| compound | symmetry | case | theory | remark | result |
|---|---|---|---|---|---|
| P4mm PbTiO<sub>3</sub>(001) ferroelectric capacitor with SrO-terminated SrRuO<sub>3</sub>(001) top and bottom electrodes in short circuit | - | 17 cation planes thick, ending in TiO2, cubic perovskite SrRuO3 strained to fit the film, abrupt single-domain model, with Al in place of all the outermost cations at its top interface, polarized toward the top interface, reached by spontaneous reversal from the opposite polarity | r2SCAN+rVV10 | not checked against measurements; sensitive to spin; carriers spilled into the film in r2SCAN+rVV10, so barriers and fields reflect a pinned band edge, not the interface; sensitive to spin in the reference capacitor; a band edge is near the Fermi level in r2SCAN+rVV10, so carriers may spill into the film in the reference capacitor | shift of the top interface's electron barrier from the stoichiometric interface's (with the stoichiometric capacitor polarized the opposite way) -0.36 eV |
| amorphous SiO_x (x = 1.75) in a supercell of composition Si<sub>40</sub>O<sub>70</sub> | - | reaction Si-O + H2 → Si-H + H-O of one molecule with one Si-O bond, at one 1.65 Å bond picked for a low transition state, with the attacked Si bonded to 2 O and 2 Si, and the leaving O to 2 Si at an angle of 146° to the bond, at the transition state | r2SCAN+rVV10 | the glass is a bond-switching model | imaginary vibrational frequency with the remaining glass atoms frozen 969 cm^-1; Si–O distance (attacked atom to leaving atom) 1.87 angstrom; separation between the Si under attack and the incoming molecule's attacking H 1.73 angstrom; attacking hydrogen–transferred hydrogen separation 1.19 angstrom; r(leaving O···transferred H) 1.10 angstrom |
| adsorbed Mn monomer on compressively strained W(110) (1.5%, biaxial) | - | - | r2SCAN+rVV10 | - | nearest-neighbor W distance at the saddle point of the minimum-barrier hop 2.58 angstrom; height above the topmost atom of the clean surface at the saddle point of the lowest-barrier hop 2.17 angstrom; Bader charge at the transition state for the most favourable hop 0.35 e; abs(m<sub>s</sub>) of the adatom from Hirshfeld partitioning, saddle point of the lowest-barrier hop 4.37 μB |
| Ti(CH<sub>3</sub>CH(CH<sub>3</sub>)O)4 on Si/Ti-terminated Ti<sub>5</sub>Si<sub>3</sub>(0001) | - | - | r2SCAN+rVV10//rev-vdW-DF2 | the same calculation in rev-vdW-DF2 missed its lab check; run without spin, with rev-vdW-DF2's change with spin added | adsorption energy E<sub>ads</sub> (negative = bound) -4.08 eV; formation energy w.r.t. Ti(s) + CH<sub>4</sub>(g) + H<sub>2</sub>O(g) + H<sub>2</sub>(g) 1.00 eV |
| a bilayer of WSSe (S-W-Se from the bottom) on WSSe (Se-W-S from the bottom) in AbA BcB stacking | - | under a vertical pressure of 1 GPa, sites lettered from the bottom, anions in capitals | HSE06 on r2SCAN+rVV10 geometries | not checked against measurements | Γ-point valence band edge referenced to the upper vacuum level -4.887 eV; fraction of the VBM probability density in layer 1 from the bottom 47 %; fraction of the VBM probability density in layer 2 from the bottom 53 %; CB edge position (K point) vs. top vacuum level -3.350 eV; layer-resolved CBM weight (layer 1, numbered bottom to top) 100 %; layer-resolved CBM weight (layer 2, numbered bottom to top) 0.00 % |
| O_1 on Rh(110) | - | - | transition-state theory on RPBE with PBEsol's prefactor | the same calculation in r2SCAN+rVV10 missed its lab check on barriers | site-to-site jump frequency per path along the second-easiest direction at 25 °C 1.4 s⁻¹; site-to-site jump frequency per path along the second-easiest direction at 100 °C 490 s⁻¹; site-to-site jump frequency per path along the second-easiest direction at 250 °C 420000 s⁻¹; site-to-site jump frequency per path along the second-easiest direction at 400 °C 1.8e+07 s⁻¹ |
| initially bare Cu<sub>2</sub>O(111) surface at HBr coverage of 7.3 nm⁻² | - | surface area of 1.24 nm² per cell | r2SCAN+rVV10 | a rebuilt layer, which a real surface needn't reach; from a provisional projection | mean H-O ICOHP for added hydrogen bonded to 1 O -9.03 eV; mean ICOBI per H–O bond, added H with 1 O neighbors 0.75 |
| ZrSi<sub>2</sub> (zirconium disilicide) | Cmcm | vacancy-mediated migration of In, replacing Si, paired with a vacancy on the Si sublattice, axis lengths c < a < b, element-rich limits from the pure elements or spontaneous vacancy formation, ignoring other compounds | RPBE on r2SCAN geometries | the same calculation in r2SCAN missed its lab check; diffusion in real samples may be far faster | Q with thermal equilibrium vacancies (Zr-rich limit) 1.03 eV; Q with thermal equilibrium vacancies (Si-rich limit) 1.86 eV |
| Ge solute at the (11-21)[1-100] symmetrical tilt grain boundary in hcp Ru | - | substituting for Ru on the boundary plane, one solute atom per 0.84 nm² | DFT (r2SCAN) | this method missed its lab check | solute binding energy relative to a substitutional site in bulk Ru, negative if bound -0.67 eV |
| Ti (titanium) | P6<sub>3</sub>/mmc | free-standing (10-11) slab, 1.78 nm thick,, 16 atomic layers, Ti termination top and bottom, bulk-truncated d<sub>12</sub> = 0.37 Å | DFT (r2SCAN) | not checked against measurements; magnetic here, unlike the bulk, perhaps spuriously | E − E<sub>bulk</sub> per atom at 0 K 0.237 eV/atom; (E − E<sub>bulk</sub>)/A at 0 K (A the nominal surface area) 1.96 J/m² |
| amorphous In-Ga-Zn oxide (In:Ga:Zn = 1:1:2) | - | In atom (bonded to 6 O; 2.90 Å from the defect) at an O vacancy holding two H (charge +2; as one H on metal and a hydroxyl; the missing O was bonded to 2 In and 2 Zn; nearest metals Zn at 1.9 Å, In at 2.2 Å, In at 2.5 Å, Zn at 2.6 Å and Ga at 3.3 Å) | LAK on r2SCAN geometries | such values missed their lab check, which had only other elements; a learned potential made the glass | C_Q(¹¹⁵In) 226 MHz |
| zinc-blende gallium phosphide | F-43m | Si<sub>Ga</sub>-Si<sub>Ga</sub> associate, charge state 0 | DFT (r2SCAN) | such values missed their lab check, which had only other elements; one k-point can split like atoms by about 0.3 eV | P 2p E<sub>B</sub>(defective) − E<sub>B</sub>(pristine) in the initial-state picture for an atom 1.8 Å from the defect centre 0.35 eV; ΔE<sub>B</sub>(P 2p) relative to the perfect crystal (initial state, mean of 2 atoms 2.6 Å from the defect centre) 0.27 eV; ΔE<sub>B</sub>(Ga 2p) relative to the perfect crystal (initial state, mean of 2 atoms 3.3 Å from the defect centre) -0.04 eV; ΔE<sub>B</sub>(P 2p) relative to the perfect crystal (initial state, mean of 2 atoms 3.3 Å from the defect centre) 0.32 eV; P 2p E<sub>B</sub>(defective) − E<sub>B</sub>(pristine) in the initial-state picture for an atom 3.6 Å from the defect centre -0.74 eV; P 2p E<sub>B</sub>(defective) − E<sub>B</sub>(pristine) in the initial-state picture for an atom 3.9 Å from the defect centre 0.04 eV |
| clean (001) face of TiSi<sub>2</sub> in the C54 structure | - | Cl atom (bonded to Ti of the surface; one of 2 alike) of reacted SiCl2 (split into Si (on Si and Ti) and 2 × Cl (on Ti)), areal coverage of 0.64 per square nanometer | RPBE ΔSCF on r2SCAN+rVV10 geometries | its lab check passed, but had no case like this; the thin slab distorts; the surface is metastable, as it has a lower form; other products may be lower | BE(Cl 2p3/2) relative to the Fermi edge with single-line experimental calibration 197.99 eV |
| unsupported (10-10) nanosheet of 6 cation layers taken from the wurtzite polymorph of ZnO (P6_3mc) | - | (2×1) slab cell, clean, 2 N-for-O substitution and 1 V_O per 34 Å² surface unit cell, dopants in the subsurface cation layer (second from the surface) | r2SCAN+rVV10 | not checked against measurements | mean number of cations bound to N 4; average N bond length 1.920 angstrom; mean net atomic charge of N from Bader analysis -1.44 e; distance between the two closest N atoms 3.33 angstrom; d<sub>min</sub>(N–V_O) 3.09 angstrom; mean change in the vectors of bonds distant from the dopant sites 0.01 angstrom |
| NaCl-type SrO with 2 Ba substituted for Sr per 16 formula units | - | one quasi-random cell, stress-free, space group Fmmm, pseudocubic axes a ≤ b ≤ c | DFT (LDA) | not checked against measurements | unit-cell edge length a 5.119 angstrom; b-axis lattice constant 5.119 angstrom; lattice parameter c 5.119 angstrom; V per formula unit 33.53 Å³; largest absolute difference between a cell angle and 90° 0.1 deg |
| O<sub>3</sub> on fluorinated MgO(111) carrying 13.1 bridge-bonded F per nm² | - | adsorbed as the whole molecule, 1.09 per square nanometre | r2SCAN+rVV10 | - | minimum nonbonded O(ads)···Mg(surf) distance 3.55 angstrom; largest O-O bond length change upon adsorption 0.001 angstrom |